DFT results

clean InN(0001)-2×2 with In adatoms, neutral As atom on N's site, 1.30 nm² cell by r2SCAN+rVV10 (remark: includes a rearrangement of the surface) → ⟨d(As–host)⟩, layer 4 2.63 Å